Relaxed structures from a DFT study of an ordered monolayer of the phosphonic acid C12H11O3P (R-PO(OH)2 → RPO3H* + ½ H2, R = biphenyl-4-yl) on bare Ta(110)

They can include metastable forms, forms that only their symmetry keeps from distorting, and reference structures, such as a clean host or a free molecule. Many lattices were held, and may come from another functional. Learned potentials proposed many of the starting structures, and made any amorphous part.

A slab (24 C, 20 H, 6 O, 2 P and 20 Ta atoms), relaxed in rev-vdW-DF2 with the first 10 atoms held:
72
Lattice="-6.6556 2.6893 0 -0.9508 -5.3786 0 0 0 36" pbc="T T F"
Ta -2.852 -4.034 1
Ta -6.656 -1.345 1
Ta -3.803 -1.345 1
Ta -0.951 -1.345 1
Ta -4.754 1.345 1
Ta -4.754 -2.689 3.329
Ta -1.902 -2.689 3.329
Ta -5.705 0 3.329
Ta -2.852 0 3.329
Ta 0 0 3.329
Ta -3.813 -1.345 5.62
Ta -0.939 -1.33 5.625
Ta -2.851 -4.029 5.654
Ta -6.651 -1.342 5.677
Ta -4.754 1.335 5.662
Ta -1.895 -2.61 7.818
Ta -2.876 0.008 7.933
Ta -4.772 -2.662 7.993
Ta -6.63 2.617 8.027
Ta -5.711 -0.035 8.147
O -5.071 -2.789 10.065
O -2.602 0.481 10.077
O -1.065 -5.181 10.172
O -2.035 -2.846 10.314
O -5.813 -0.312 10.284
P -2.236 -4.38 10.712
H -2.728 -2.204 10.713
P -5.205 -1.554 10.95
H -3.309 -0.346 10.855
O -3.715 -1.165 11.403
H -4.474 1.244 12.319
C -2.382 -4.452 12.492
C -5.821 -2.025 12.562
H -1.009 -1.191 12.559
H -2.823 -2.349 12.804
C -5.669 -3.338 13.028
C -1.281 -0.308 13.143
H -6.296 0.001 13.129
C -2.667 -3.319 13.265
C -6.138 -1.02 13.479
C -4.814 1.759 14.393
C -1.425 -0.396 14.523
C -2.802 -3.417 14.642
H -4.624 0.742 14.741
C -6.239 -1.312 14.83
H -1.258 -1.357 15.013
H -3.083 -2.529 15.21
C -2.66 -4.639 15.304
C -6.022 -2.606 15.328
H -6.524 -0.527 15.525
H -6.365 0.767 16.631
H -3.014 -1.137 16.75
C -6.101 -2.847 16.788
C -1.839 0.667 16.772
H -1.622 -2.931 17.158
H -5 -1.071 17.331
C -5.858 1.443 17.314
C -2.545 -0.378 17.378
C -2.203 -3.742 17.602
C -5.533 -1.947 17.702
C -5.986 1.247 18.686
C -2.676 -0.448 18.763
C -2.322 -3.821 18.987
C -5.648 -2.146 19.077
H -6.564 0.4 19.053
H -3.231 -1.273 19.204
H -1.841 -3.069 19.617
C -2.09 0.519 19.576
C -5.394 2.137 19.579
H -5.207 -1.423 19.767
H -2.186 0.459 20.663
H -5.495 1.989 20.658

A slab (24 C, 20 H, 6 O, 2 P and 20 Ta atoms), relaxed in rev-vdW-DF2 with the first 10 atoms held:
72
Lattice="6.6556 5.3786 0 -3.8032 2.6893 0 0 0 36" pbc="T T F"
Ta -1.902 1.345 1
Ta 0.951 1.345 1
Ta 0 4.034 1
Ta 2.852 4.034 1
Ta 1.902 6.723 1
Ta 0 0 3.329
Ta -0.951 2.689 3.329
Ta 1.902 2.689 3.329
Ta 0.951 5.379 3.329
Ta 3.803 5.379 3.329
Ta 0.967 1.33 5.647
Ta 2.858 4.039 5.639
Ta 1.897 6.733 5.602
Ta 4.746 6.709 5.628
Ta 0.006 4.021 5.659
Ta 1.998 2.632 7.898
Ta 0.915 5.478 7.87
Ta -0.974 2.579 7.957
Ta 2.818 8.028 7.998
Ta 3.84 5.4 8.1
O 1.282 4.246 9.578
O -0.66 2.644 10.142
O -3.532 2.698 10.189
O 3.682 5.587 10.341
O 1.82 2.062 10.366
H -2.399 3.82 10.404
P 0.7 3.195 10.545
H 4.628 4.495 10.862
P 2.987 6.786 11.014
O 1.455 6.484 11.263
H 2.987 3.538 12.199
C 0.823 3.604 12.269
H -0.081 1.043 12.658
H -1.293 3.647 12.677
C 3.54 7.083 12.699
C 2.106 3.658 12.832
C -0.293 3.711 13.1
H 4.372 5.131 13.103
C -3.471 2.934 13.28
C 4.059 6.086 13.526
C 2.257 3.81 14.204
C -0.127 3.892 14.47
C 0.464 0.452 14.65
H 3.257 3.807 14.634
C 4.171 6.296 14.902
C 1.149 3.942 15.047
H 0.184 1.42 15.066
H -1.008 3.98 15.103
C -2.868 2.123 15.494
H 4.559 5.493 15.532
C 1.308 4.117 16.513
H 0.549 6.129 16.506
H 2.058 2.122 16.888
C -2.745 2.317 16.967
H -0.584 2.294 16.97
C 0.936 5.316 17.123
C 1.781 3.079 17.328
H 5.596 5.121 17.336
C -1.485 2.371 17.579
C 2.784 7.815 17.786
C 1.034 5.479 18.504
C 1.883 3.244 18.708
C -1.361 2.52 18.958
H 4.509 3.725 18.955
C 2.904 7.927 19.171
H 2.248 2.415 19.315
C 1.518 4.45 19.304
H -0.368 2.562 19.401
C -2.495 2.588 19.766
H 5.81 5.314 19.787
H 1.593 4.58 20.387
H -2.398 2.684 20.851

A slab (24 C, 20 H, 6 O, 2 P and 20 Ta atoms), relaxed in rev-vdW-DF2 with the first 10 atoms held:
72
Lattice="-6.6556 2.6893 0 -0.9508 -5.3786 0 0 0 36" pbc="T T F"
Ta -2.852 -4.034 1
Ta -6.656 -1.345 1
Ta -3.803 -1.345 1
Ta -0.951 -1.345 1
Ta -4.754 1.345 1
Ta -4.754 -2.689 3.329
Ta -1.902 -2.689 3.329
Ta -5.705 0 3.329
Ta -2.852 0 3.329
Ta 0 0 3.329
Ta -2.848 -4.048 5.642
Ta -3.817 -1.354 5.65
Ta -6.651 -1.332 5.655
Ta -0.939 -1.341 5.678
Ta -4.753 1.347 5.658
Ta -1.781 -2.797 7.834
Ta -4.838 -2.626 7.845
Ta -2.922 0.073 7.919
Ta -7.522 -2.716 8.014
Ta -5.684 -0.028 8.137
O -2.594 -1.681 9.518
O -2.539 0.748 10.013
O -0.369 -0.597 10.101
O -5.214 -0.108 10.312
P -1.896 -0.585 10.417
H -6.544 -2.96 10.778
O -0.853 -3.47 11.232
O -5.733 -2.501 11.186
P -5.931 -0.945 11.344
H -1.196 -2.677 11.718
H -3.4 -2.711 12.023
C -2.122 -0.955 12.151
H -1.896 -4.601 12.653
C -2.861 -2.029 12.692
C -1.483 -0.081 13.047
H -4.408 1.209 12.982
C -5.579 -0.609 13.068
H -6.657 -2.424 13.54
C -4.906 0.483 13.632
C -6.167 -1.54 13.942
C -2.879 -2.242 14.071
H -3.451 -3.092 14.442
C -1.527 -0.291 14.409
H -1.968 -4.948 15.045
C -2.202 -1.391 14.972
C -4.859 0.633 15.022
C -6.125 -1.375 15.314
H -4.32 1.493 15.421
H -6.596 -2.139 15.932
C -5.486 -0.272 15.908
H -3.355 -3.421 16.423
C -2.201 -1.586 16.434
H -1.002 0.171 16.889
C -2.859 -2.67 17.041
C -1.545 -0.681 17.295
C -5.488 -0.12 17.383
H -4.285 1.682 17.438
H -6.734 -1.863 17.784
C -4.819 0.935 18.025
C -6.175 -1.033 18.212
C -2.892 -2.815 18.425
C -1.581 -0.823 18.677
H -3.394 -3.678 18.855
C -2.272 -1.885 19.258
H -1.055 -0.1 19.305
C -4.819 1.063 19.413
C -6.176 -0.905 19.597
H -5.244 -3.478 19.874
H -6.731 -1.628 20.201
C -5.491 0.141 20.214
H -2.306 -2.001 20.344
H -5.49 0.243 21.302

A slab (24 C, 20 H, 6 O, 2 P and 20 Ta atoms), relaxed in rev-vdW-DF2 with the first 10 atoms held:
72
Lattice="-6.6556 2.6893 0 -0.9508 -5.3786 0 0 0 36" pbc="T T F"
Ta -2.852 -4.034 1
Ta -6.656 -1.345 1
Ta -3.803 -1.345 1
Ta -0.951 -1.345 1
Ta -4.754 1.345 1
Ta -4.754 -2.689 3.329
Ta -1.902 -2.689 3.329
Ta -5.705 0 3.329
Ta -2.852 0 3.329
Ta 0 0 3.329
Ta -2.868 -4.048 5.615
Ta -6.657 -1.341 5.632
Ta -4.747 1.364 5.64
Ta -3.79 -1.347 5.68
Ta -0.969 -1.347 5.684
Ta -5.648 -0.006 7.751
Ta -1.987 -2.811 7.962
Ta -7.585 -2.682 7.992
Ta -2.865 0.099 8.023
Ta -4.767 -2.653 8.195
O -6.761 1.966 9.982
O -1.86 -2.53 10.086
O -2.538 -0.076 10.163
O -4.833 -2.546 10.33
H -0.795 -3.477 10.624
P -1.459 -1.112 10.601
H -3.83 -0.082 10.83
O -6.918 -1.302 11.328
O -4.757 -0.149 11.284
P -5.396 -1.577 11.365
H -2.577 -3.066 12.425
C -1.457 -1.218 12.399
H -1.309 -4.775 12.749
H -3.892 1.163 12.89
C -2.095 -2.296 13.03
C -5.264 -2.104 13.082
C -0.875 -0.231 13.207
C -5.042 -3.393 13.578
H -5.754 -0.063 13.63
C -5.528 -1.068 13.992
C -2.126 -2.386 14.42
C -0.92 -0.324 14.592
H -2.649 -3.219 14.885
C -5.064 -3.631 14.957
H -1.363 -4.944 15.188
C -1.551 -1.399 15.23
H -3.904 0.739 15.321
C -5.523 -1.31 15.356
C -5.294 -2.593 15.876
H -5.746 -0.49 16.036
C -1.594 -1.458 16.706
H -1.15 -3.571 16.852
H -2.075 0.639 16.937
C -5.314 -2.788 17.346
H -5.538 0.782 17.322
C -1.362 -2.654 17.405
C -1.837 -0.293 17.454
H -4.183 -0.998 17.754
C -5.008 1.5 17.943
C -4.712 -1.844 18.19
C -1.332 -2.678 18.797
C -1.838 -0.321 18.847
H -1.094 -3.611 19.311
C -5.041 1.353 19.328
H -2.077 0.59 19.401
C -1.57 -1.51 19.524
C -4.737 -1.993 19.575
H -5.564 0.503 19.761
C -5.378 -3.086 20.155
H -4.237 -1.255 20.203
H -1.548 -1.529 20.617
H -5.401 -3.205 21.241

A slab (24 C, 20 H, 6 O, 2 P and 20 Ta atoms), relaxed in rev-vdW-DF2 with the first 10 atoms held:
72
Lattice="-6.6556 2.6893 0 -0.9508 -5.3786 0 0 0 36" pbc="T T F"
Ta -2.852 -4.034 1
Ta -6.656 -1.345 1
Ta -3.803 -1.345 1
Ta -0.951 -1.345 1
Ta -4.754 1.345 1
Ta -4.754 -2.689 3.329
Ta -1.902 -2.689 3.329
Ta -5.705 0 3.329
Ta -2.852 0 3.329
Ta 0 0 3.329
Ta -2.852 -4.044 5.647
Ta -6.657 -1.349 5.639
Ta -4.748 1.364 5.597
Ta -3.802 -1.356 5.692
Ta -0.952 -1.349 5.683
Ta -5.638 0.032 7.784
Ta -0.974 -5.334 8.006
Ta -4.782 -2.776 7.981
Ta -1.962 -2.748 7.961
Ta -2.845 -0.004 7.994
O -7.023 -0.144 9.558
O -2.691 -1.233 9.934
H -2.725 -4.027 10.122
O -0.102 -0.323 10.119
O -4.909 -2.395 10.192
H -4.467 1.56 10.504
P -6.515 0.928 10.572
O -4.949 0.663 10.655
P -3.524 -2.155 10.856
O -2.814 -3.567 11.039
C -0.385 -2.051 12.238
H -6.638 -1.484 12.176
H -3.979 0.418 12.485
C -3.671 -1.711 12.615
H -0.868 0.023 12.58
C -6.891 -0.632 12.813
C -0.699 -0.951 13.043
H -3.37 -3.782 13.169
C -3.885 -0.432 13.152
C -3.593 -2.781 13.525
C -7.012 -0.784 14.189
C -0.804 -1.116 14.418
C -4.023 -0.236 14.526
H -6.832 -1.764 14.636
C -3.738 -2.574 14.891
H -4.256 0.767 14.888
C -0.611 -2.369 15.019
H -1.092 -0.267 15.038
C -3.951 -1.302 15.434
H -3.618 -3.421 15.564
H -1.822 -4.327 16.472
C -0.696 -2.492 16.486
C -4.067 -1.153 16.903
H -6.223 1.993 16.863
C -1.373 -3.555 17.096
H -5.269 -2.93 17.135
H -2.865 0.635 17.056
C -6.775 1.169 17.316
C -3.445 -0.108 17.602
C -4.774 -2.108 17.652
C -1.506 -3.623 18.48
C -6.885 1.089 18.702
H -2.048 -4.457 18.923
C -4.861 -2.02 19.039
C -3.524 -0.026 18.992
C -0.94 -2.644 19.292
H -6.414 1.849 19.326
H -3.033 0.797 19.512
H -5.427 -2.77 19.593
C -4.231 -0.979 19.719
H -1.04 -2.701 20.379
H -4.297 -0.908 20.808

A slab (24 C, 20 H, 6 O, 2 P and 20 Ta atoms), relaxed in rev-vdW-DF2 with the first 10 atoms held:
72
Lattice="6.6556 5.3786 0 -3.8032 2.6893 0 0 0 36" pbc="T T F"
Ta -1.902 1.345 1
Ta 0.951 1.345 1
Ta 0 4.034 1
Ta 2.852 4.034 1
Ta 1.902 6.723 1
Ta 0 0 3.329
Ta -0.951 2.689 3.329
Ta 1.902 2.689 3.329
Ta 0.951 5.379 3.329
Ta 3.803 5.379 3.329
Ta 0.951 1.35 5.644
Ta -1.9 1.359 5.646
Ta -0.016 4.015 5.638
Ta 2.839 4.031 5.641
Ta 1.907 6.743 5.614
Ta 0.966 5.356 7.731
Ta -0.005 0.013 7.988
Ta 3.78 5.41 7.952
Ta 1.874 2.654 8.101
Ta -0.946 2.706 8.166
O 2.514 7.781 10.101
O 2.209 2.715 10.17
O 3.785 5.088 10.158
O -0.824 2.965 10.26
H 2.223 5.236 10.5
O 1.276 5.606 10.574
P 5.057 4.496 10.767
H 0.389 0.59 11.02
P -1.419 4.15 11.049
O 1.01 1.039 11.696
H 4.395 6.879 12.254
C 5.164 4.868 12.508
H 2.38 3.848 12.573
C -0.645 4.536 12.615
H 0.162 2.572 12.996
C 4.798 6.143 12.952
H 2.139 5.635 13.106
C 2.814 3.068 13.202
C -0.114 3.535 13.429
C 1.892 6.645 13.425
C 4.963 6.491 14.29
H -1.991 2.109 14.611
C 2.957 3.27 14.567
C 0.012 3.738 14.801
C 2.077 7.014 14.751
H 2.674 4.239 14.975
C 5.536 5.604 15.207
H 0.402 2.915 15.402
C -0.378 4.939 15.415
H 2.486 6.292 15.461
H -2.501 3.27 16.391
C 5.805 5.972 16.625
H 2.687 4.431 16.891
C -0.299 5.121 16.886
C 0.469 0.687 17.091
H 3.739 6.168 17.203
H 0.44 3.129 17.334
C 3.103 3.628 17.497
C 4.772 6.176 17.544
C 0.149 4.097 17.739
C 0.734 0.914 18.44
H -2.038 3.68 18.776
C 3.183 3.813 18.874
C 5.035 6.371 18.9
C 0.227 4.278 19.117
H 2.845 4.755 19.303
C -0.309 1.028 19.357
H 4.207 6.51 19.596
H 0.586 3.458 19.739
C -0.146 5.488 19.7
H -0.096 1.172 20.42
H -0.082 5.632 20.781

A slab (24 C, 20 H, 6 O, 2 P and 24 Ta atoms), relaxed in rev-vdW-DF2 with the first 12 atoms held:
76
Lattice="5.7048 8.0679 0 -3.8032 2.6893 0 0 0 36" pbc="T T F"
Ta -1.902 1.345 1
Ta 0.951 1.345 1
Ta 0 4.034 1
Ta 2.852 4.034 1
Ta 1.902 6.723 1
Ta 4.754 6.723 1
Ta 0 0 3.329
Ta -0.951 2.689 3.329
Ta 1.902 2.689 3.329
Ta 0.951 5.379 3.329
Ta 3.803 5.379 3.329
Ta 2.852 8.068 3.329
Ta -2.861 4.018 5.607
Ta 0.01 4.043 5.622
Ta -0.937 6.737 5.637
Ta 4.749 6.719 5.64
Ta 1.902 6.725 5.655
Ta 3.797 9.399 5.656
Ta 1.904 2.701 7.788
Ta -0.953 2.684 7.877
Ta 0.963 5.382 8.025
Ta 1.896 10.731 7.967
Ta 0.007 8.073 8.086
Ta 2.849 8.051 8.123
O 0.024 0.327 10.149
O 0.643 5.288 10.185
O -0.135 7.753 10.196
O 3.142 8.299 10.235
O -1.247 2.478 10.304
H -2.176 2.88 10.412
O 2.01 3.067 10.44
H 1.32 3.805 10.492
P 4.427 8.961 10.731
P -0.312 6.345 10.765
C -1.185 0.902 12.503
H 0.88 1.589 12.5
C -0.17 6.403 12.535
H 3.581 5.875 12.63
H -0.103 4.242 12.792
H 2.482 8.324 12.854
C 0.015 1.315 13.113
C -0.157 7.636 13.205
C -0.093 5.218 13.289
C 3.425 8.637 13.313
C 0.111 1.386 14.496
C -0.059 7.679 14.591
C 0.002 5.272 14.675
C 3.532 8.711 14.699
H 1.063 1.711 14.921
H 3.757 5.973 15.066
H 0.066 4.326 15.218
C -0.978 1.053 15.333
H 2.653 8.445 15.29
C 0.026 6.504 15.369
C -0.866 1.142 16.81
H -2.558 4.384 16.846
C 0.134 6.563 16.847
H 3.694 6.037 17.002
H 0.405 4.419 17.146
H 2.764 8.68 17.226
C 0.348 1.5 17.437
C 0.056 7.79 17.54
C 0.319 5.398 17.621
C 3.734 8.948 17.648
C 0.449 1.597 18.823
C 0.161 7.849 18.928
C 0.416 5.456 19.01
C 3.837 9.041 19.035
H -2.394 4.56 19.268
H 3.893 6.132 19.424
C -0.659 1.335 19.634
H 0.567 4.531 19.572
H 2.954 8.838 19.647
C 0.341 6.683 19.674
H -0.58 1.412 20.721
H 0.422 6.728 20.763

A slab (24 C, 20 H, 6 O, 2 P and 24 Ta atoms), relaxed in rev-vdW-DF2 with the first 12 atoms held:
76
Lattice="0 8.0679 0 -5.7048 0 0 0 0 36" pbc="T T F"
Ta -4.754 1.345 1
Ta -1.902 1.345 1
Ta -2.852 4.034 1
Ta 0 4.034 1
Ta -3.803 6.723 1
Ta -0.951 6.723 1
Ta -2.852 0 3.329
Ta 0 0 3.329
Ta -3.803 2.689 3.329
Ta -0.951 2.689 3.329
Ta -4.754 5.379 3.329
Ta -1.902 5.379 3.329
Ta -1.886 1.37 5.634
Ta -0.017 4.023 5.65
Ta -3.801 6.714 5.623
Ta -4.755 1.355 5.651
Ta -2.861 4.029 5.678
Ta -0.942 6.723 5.674
Ta -2.836 0.046 7.754
Ta -4.701 5.338 7.843
Ta -3.883 2.696 8.045
Ta -5.677 0.003 8.073
Ta -0.968 2.646 8.116
Ta -1.839 5.401 8.107
O -1.254 2.396 10.192
O -1.563 5.633 10.195
O -5.598 7.676 10.197
O -3.807 2.836 10.295
O -4.693 5.407 10.406
H -3.872 0.284 10.537
H -4.604 4.425 10.596
O -2.919 0.497 10.761
P -0.3 6.292 10.751
P -2.593 2.072 10.859
H -0.328 3.076 12.348
H -2.512 5.699 12.544
C -0.492 6.462 12.515
C -2.356 2.393 12.604
H -4.217 7.309 12.805
C -1.129 2.889 13.067
C -1.711 6.149 13.136
H -4.342 1.74 13.184
C -5.163 7.03 13.278
C -3.39 2.158 13.522
C -0.948 3.166 14.42
C -1.889 6.397 14.496
C -5.349 7.267 14.635
H -0.006 3.607 14.758
C -3.203 2.443 14.87
H -2.831 6.116 14.973
H -4.551 7.742 15.21
C -1.984 2.96 15.344
C -0.86 6.959 15.271
H -4.008 2.243 15.581
H -2.991 0.051 16.486
C -1.036 7.235 16.714
C -1.819 3.301 16.772
H -3.736 4.295 16.924
H -5.593 2.35 16.971
C -2.211 7.836 17.195
H -4.808 6.445 17.287
C -0.661 2.934 17.477
C -2.831 3.992 17.46
C -0.019 6.93 17.635
C -2.364 0.067 18.547
C -0.52 3.245 18.828
C -2.684 4.316 18.808
H -3.273 0.568 18.89
C -0.179 7.214 18.991
H -3.472 4.873 19.32
H -5.325 2.929 19.362
C -1.528 3.941 19.498
C -1.349 7.821 19.453
H -5.088 6.953 19.694
H -1.465 8.058 20.513
H -1.414 4.194 20.554

A slab (24 C, 20 H, 6 O, 2 P and 24 Ta atoms), relaxed in rev-vdW-DF2 with the first 12 atoms held:
76
Lattice="2.8524 8.0679 0 -5.7048 0 0 0 0 36" pbc="T T F"
Ta -4.754 1.345 1
Ta -1.902 1.345 1
Ta -2.852 4.034 1
Ta 0 4.034 1
Ta -0.951 6.723 1
Ta 1.902 6.723 1
Ta -2.852 0 3.329
Ta 0 0 3.329
Ta -3.803 2.689 3.329
Ta -0.951 2.689 3.329
Ta -1.902 5.379 3.329
Ta 0.951 5.379 3.329
Ta -2.852 4.036 5.62
Ta 0.011 4.037 5.646
Ta 1.893 6.725 5.648
Ta -4.756 1.343 5.663
Ta -1.913 1.336 5.652
Ta -0.952 6.743 5.653
Ta -1.984 5.447 7.797
Ta -0.983 2.721 7.874
Ta -0.027 0.03 8
Ta -3.741 2.692 8.037
Ta 0.937 5.356 8.036
Ta 0.023 8.034 8.122
O -3.927 2.395 10.122
O 0.036 0.418 10.199
O 0.45 5.203 10.212
O 0.039 7.751 10.247
O -0.722 2.81 10.286
H -0.377 3.768 10.354
P 0.49 1.802 10.69
H -2.334 6.96 10.651
O -1.827 6.112 10.87
P -0.254 6.394 10.894
H -3.588 5.47 12.433
C 0.599 1.832 12.466
H -3.127 2.699 12.473
C 0.159 6.377 12.64
H -1.372 0.97 12.765
C -3.954 2.335 13.089
C 1.375 5.872 13.129
C -0.48 1.382 13.247
H -1.747 7.257 13.189
C -0.793 6.865 13.547
C -3.88 2.377 14.478
C 1.626 5.863 14.502
C -0.4 1.443 14.635
H -3.136 5.45 14.873
C -0.538 6.84 14.912
H -2.986 2.783 14.959
H -1.23 1.062 15.236
C -4.953 1.938 15.274
C 0.671 6.337 15.418
H -1.279 7.245 15.602
C -4.865 1.978 16.749
H -2.881 1.114 16.829
H -2.838 7.209 16.773
C 0.896 6.333 16.881
H -1.132 2.824 17.028
H -1.046 5.5 17.346
C -3.71 1.524 17.41
C 2.091 6.819 17.433
C -0.232 2.451 17.524
C -0.112 5.893 17.756
C -3.628 1.544 18.802
C 2.276 6.868 18.815
C -0.143 2.488 18.915
C 0.077 5.929 19.136
H -2.501 7.28 19.217
H -2.733 1.155 19.292
H -0.979 2.882 19.497
C -4.695 2.035 19.56
C 1.27 6.417 19.672
H -0.714 5.567 19.798
H -4.629 2.06 20.65
H 1.413 6.453 20.755

A slab (24 C, 20 H, 6 O, 2 P and 28 Ta atoms), relaxed in rev-vdW-DF2 with the first 14 atoms held:
80
Lattice="-9.5081 2.6893 0 -0.9508 -5.3786 0 0 0 36" pbc="T T F"
Ta -2.852 -4.034 1
Ta -9.508 -1.345 1
Ta -6.656 -1.345 1
Ta -3.803 -1.345 1
Ta -0.951 -1.345 1
Ta -7.606 1.345 1
Ta -4.754 1.345 1
Ta -7.606 -2.689 3.329
Ta -4.754 -2.689 3.329
Ta -1.902 -2.689 3.329
Ta -8.557 0 3.329
Ta -5.705 0 3.329
Ta -2.852 0 3.329
Ta 0 0 3.329
Ta -0.948 -1.363 5.638
Ta -6.656 -1.325 5.636
Ta -3.82 -1.344 5.625
Ta -7.598 1.341 5.63
Ta -5.715 -4.014 5.674
Ta -2.845 -4.024 5.658
Ta -9.491 -1.351 5.717
Ta -2.906 -0.044 7.742
Ta -7.613 -2.677 7.774
Ta -1.905 -2.686 7.932
Ta -0.05 -0.075 7.935
Ta -4.727 -2.632 8.122
Ta -5.682 0.042 8.093
Ta -8.469 0.1 8.086
O -1.383 -4.088 9.741
O -5.197 0.219 10.128
O -5.021 -2.825 10.174
O -8.595 -0.382 10.161
H -8.021 2.103 10.317
H -3.087 -4.487 10.609
P -9.686 -1.275 10.758
P -4.31 1.211 10.89
O -9.165 -2.717 11.148
H -1.69 -1.596 11.236
O -2.876 0.583 11.203
C -1.554 -2.104 12.197
H -6.528 -0.115 12.224
C -0.822 -3.299 12.274
C -6.033 -3.902 12.473
C -6.174 0.691 12.873
H -4.766 -2.221 12.987
H -2.737 -0.666 13.225
C -5.605 -2.85 13.297
C -2.152 -1.58 13.336
C -10.179 -1.249 13.514
H -9.607 -2.177 13.584
C -6.82 0.957 14.077
H -7.658 0.317 14.366
C -6.269 -2.579 14.488
C -2.035 -2.216 14.586
C -1.261 -3.393 14.652
C -7.373 -3.353 14.904
H -3.146 0.287 14.93
H -5.935 -1.725 15.081
H -1.109 -3.904 15.605
H -8.935 1.202 15.659
C -2.734 -1.678 15.779
C -3.273 -0.375 15.791
C -8.109 -3.022 16.151
C -8.452 1.851 16.392
C -2.909 -2.466 16.933
C -3.966 0.108 16.9
H -4.379 1.119 16.876
H -2.53 -3.489 16.961
H -6.545 -1.763 16.989
C -7.553 -2.164 17.12
C -9.157 2.192 17.546
H -0.653 -0.902 17.7
C -3.589 -1.978 18.048
C -4.126 -0.688 18.037
C -8.262 -1.813 18.267
C -9.544 -2.322 18.488
H -3.714 -2.619 18.924
H -4.667 -0.305 18.906
H -7.808 -1.136 18.995
H -10.1 -2.048 19.387

A slab (24 C, 20 H, 6 O, 2 P and 28 Ta atoms), relaxed in rev-vdW-DF2 with the first 14 atoms held:
80
Lattice="8.5572 8.0679 0 -3.8032 2.6893 0 0 0 36" pbc="T T F"
Ta -1.902 1.345 1
Ta 0.951 1.345 1
Ta 0 4.034 1
Ta 2.852 4.034 1
Ta 1.902 6.723 1
Ta 4.754 6.723 1
Ta 3.803 9.412 1
Ta 0 0 3.329
Ta -0.951 2.689 3.329
Ta 1.902 2.689 3.329
Ta 0.951 5.379 3.329
Ta 3.803 5.379 3.329
Ta 2.852 8.068 3.329
Ta 5.705 8.068 3.329
Ta -0.002 4.037 5.634
Ta 1.889 6.711 5.62
Ta 4.762 6.74 5.635
Ta 3.822 9.44 5.648
Ta 0.948 1.337 5.666
Ta 2.84 4.025 5.683
Ta 6.644 9.402 5.651
Ta 2.863 8.082 7.735
Ta -0.966 2.697 7.778
Ta 3.812 5.406 7.934
Ta 0.934 5.372 7.969
Ta -3.782 2.707 8.15
Ta 5.678 8.049 8.104
Ta 1.864 2.655 8.158
O 1.221 5.515 10.16
O 5.778 7.84 10.248
O 8.356 8.058 10.243
O 1.99 3.046 10.283
O 3.679 5.019 10.28
H 4.36 4.27 10.401
P 2.196 4.486 10.745
H 4.287 8.275 10.913
P 7.115 7.542 10.974
O 3.402 8.661 11.21
H -0.127 1.809 12.074
H 2.013 6.811 12.387
C 2.227 4.649 12.515
C 7.015 8.319 12.577
C -0.808 1.418 12.837
H 2.507 2.55 12.976
C 2.163 5.951 13.047
C 2.445 3.566 13.38
H 5.558 6.91 13.361
C 6.135 7.82 13.552
C -0.954 2.073 14.058
H -0.381 2.986 14.244
C 2.311 6.158 14.41
C 2.615 3.788 14.746
H 2.217 7.177 14.792
C 5.998 8.48 14.769
C -1.831 1.586 15.044
C 2.562 5.088 15.294
H 2.831 2.93 15.388
H 5.336 8.063 15.532
C -1.97 2.263 16.352
H 0.098 2.903 16.444
H 3.216 7.455 16.517
H 4.483 9.871 16.575
C 2.791 5.335 16.736
C -0.871 2.903 16.952
C 5.364 10.316 17.046
C 3.123 6.619 17.213
H 2.432 3.286 17.362
C 2.701 4.294 17.68
C -0.985 3.485 18.214
C -3.308 2.833 18.306
C 3.357 6.852 18.567
H -0.109 3.958 18.667
H 8.086 8.21 18.818
C -2.202 3.446 18.9
H 3.616 7.859 18.903
C 2.941 4.525 19.033
C 3.269 5.804 19.487
H 2.868 3.695 19.741
H -2.293 3.902 19.889
H 3.458 5.983 20.547

A slab (24 C, 20 H, 6 O, 2 P and 28 Ta atoms), relaxed in rev-vdW-DF2 with the first 14 atoms held:
80
Lattice="8.5572 8.0679 0 -3.8032 2.6893 0 0 0 36" pbc="T T F"
Ta -1.902 1.345 1
Ta 0.951 1.345 1
Ta 0 4.034 1
Ta 2.852 4.034 1
Ta 1.902 6.723 1
Ta 4.754 6.723 1
Ta 3.803 9.412 1
Ta 0 0 3.329
Ta -0.951 2.689 3.329
Ta 1.902 2.689 3.329
Ta 0.951 5.379 3.329
Ta 3.803 5.379 3.329
Ta 2.852 8.068 3.329
Ta 5.705 8.068 3.329
Ta 0.938 1.327 5.633
Ta 1.897 6.712 5.64
Ta 4.753 6.72 5.638
Ta 3.804 9.423 5.631
Ta 0.012 4.049 5.656
Ta 2.875 4.054 5.655
Ta 6.639 9.402 5.679
Ta 1.933 2.661 7.746
Ta 2.846 8.055 7.779
Ta 0.972 5.384 8.045
Ta 5.656 8.029 7.991
Ta 8.542 8.073 7.998
Ta -0.965 2.697 8.064
Ta 3.853 5.395 8.162
O -1.02 2.463 10.15
O 1.027 5.005 10.188
O 3.592 5.196 10.253
O 8.313 8.076 10.277
O 5.857 8.546 10.349
H 5.157 9.269 10.478
H -0.487 5.31 10.698
P -1.229 1.075 10.756
O 2.377 2.981 10.839
P 2.343 4.573 10.879
H -1.485 3.451 12.29
H 3.3 6.912 12.326
C -1.344 1.302 12.522
C 2.247 5.043 12.599
C -1.531 2.615 12.992
C 2.756 6.277 13.031
H 7.281 7.27 13.071
H 1.177 3.253 13.182
C 7.124 8.295 13.423
C 1.576 4.215 13.512
C -1.826 2.84 14.331
C 2.572 6.68 14.351
H -2.018 3.862 14.671
H 2.992 7.635 14.681
C 1.391 4.629 14.827
C 6.828 8.532 14.763
C -1.956 1.772 15.236
C 1.873 5.874 15.271
H 0.835 3.984 15.513
H 6.784 7.694 15.465
H 5.272 5.728 16.143
C -2.388 2.035 16.624
C 1.64 6.322 16.66
H 4.882 8.365 16.731
H -1.233 3.856 16.845
C 5.272 4.998 16.957
C -1.956 3.183 17.313
C 5.257 9.245 17.264
H 1.737 4.335 17.521
C 1.571 5.397 17.719
C 5.053 5.424 18.266
H 4.914 6.487 18.474
C 4.784 9.53 18.544
C -2.423 3.464 18.596
C 1.343 5.824 19.027
H 4.051 8.867 19.01
H 1.735 1.668 19.116
C -3.337 2.607 19.215
C 1.185 7.183 19.307
H 1.304 5.089 19.835
H 0.089 0.146 20.214
H 4.81 4.828 20.331
